{"compound": "Cs2H4AsP", "space_group": "Imm2", "method": "DD-RSH-CAM", "calculated band gap [eV]": 3.49}
{"compound": "L12 Pt3Ag", "space_group": "Pm-3m", "system": "+0.8% uniaxial strain along [001]", "method": "DFT-PBEsol", "calculated band gap [eV]": 0.00}
{"compound": "TlGa4AlP6", "space_group": "P3m1", "method": "hybrid DFT (HSE06)", "calculated band gap [eV]": 1.52}
{"compound": "CsNO2", "space_group": "Amm2", "method": "HSEsol", "calculated band gap [eV]": 4.22}
{"compound": "GeO₂", "space_group": "C2", "method": "DD-r²SCANH", "calculated band gap [eV]": 8.06, "observed": "GeO2 (rutile, P42/mnm): band gap 4.6 eV"}
{"compound": "RhAgRb₂F₆", "space_group": "Fm3̄m", "system": "on the lattice of Cs2AgRhF6", "method": "mBJ", "calculated band gap [eV]": 3.14}
{"compound": "CNH₆F", "space_group": "R3m", "system": "+0.5% biaxial strain in the (0001) plane", "method": "DFT (LDA)", "calculated band gap [eV]": 6.06}
{"compound": "Ag₂Sr₂AsPO₈", "space_group": "Amm2", "system": "+2% uniaxial strain along [010]", "method": "DFT-PBEsol", "calculated band gap [eV]": 1.56}
{"compound": "Ir3Mg", "space_group": "Cmmm", "method": "hybrid DFT (HSE06)", "calculated band gap [eV]": 0.00}
{"compound": "AlCuMo₂", "space_group": "P4/mmm", "method": "HSE03", "calculated band gap [eV]": 0.00}
{"compound": "InAlAsSb", "space_group": "Pmm2", "system": "-3.6% biaxial strain in the (100) plane, other dimensions held", "method": "optB86b-vdW", "calculated band gap [eV]": 0.55}
{"compound": "TiCu₄Te₂S₂", "space_group": "Fmm2", "method": "WC", "calculated band gap [eV]": 0.85}
{"compound": "NbWC₂", "space_group": "Amm2", "system": "on the lattice of WMoC2", "method": "DFT (r2SCAN)", "calculated band gap [eV]": 0.00}
{"compound": "alpha-PbO", "space_group": "P4/nmm", "method": "rVV10", "calculated band gap [eV]": 1.20, "observed": "band gap 1.9 eV (tetragonal, indirect)"}
{"compound": "HfRb₂Cl₄Br₂", "space_group": "I4/mmm", "method": "DFT (LDA)", "calculated band gap [eV]": 3.27}
{"compound": "Al₆GaP₇", "space_group": "R3m", "method": "GW (G0W0@PBE)", "calculated band gap [eV]": 2.03}
{"compound": "ordered In₀.₂₅Al₀.₇₅P₀.₂₅Sb₀.₇₅", "space_group": "R3m", "method": "hybrid DFT (HSE06)", "calculated band gap [eV]": 1.18}
{"compound": "Cs3RbBr4", "space_group": "Cmmm", "system": "+1% uniaxial strain along [001]", "method": "DFT (LDA)", "calculated band gap [eV]": 3.88}
{"compound": "B₂AlInPAs₃", "space_group": "Cm", "method": "M06-SX", "calculated band gap [eV]": 0.72}
{"compound": "ZrGe₂C₃", "space_group": "Imm2", "system": "on the lattice of ZrSi2C3", "method": "hybrid DFT (HSE06)", "calculated band gap [eV]": 1.37}
{"compound": "WRu2Co", "space_group": "P4/mmm", "method": "hybrid DFT (HSE06)", "calculated band gap [eV]": 0.00}
{"compound": "AgCa₂LiBr₆", "space_group": "R3", "system": "+4.5% uniaxial strain along [1-100]", "method": "DFT-PBEsol", "calculated band gap [eV]": 3.07}
{"compound": "PbZn4SSe4", "space_group": "R3m", "system": "on the lattice of CdZn4SSe4", "method": "DFT-PBEsol", "calculated band gap [eV]": 0.72}
{"compound": "CaF2", "space_group": "P-62m", "method": "hybrid DFT (HSE06)", "calculated band gap [eV]": 9.37, "observed": "CaF2 (Fm-3m): band gap 12.2 eV"}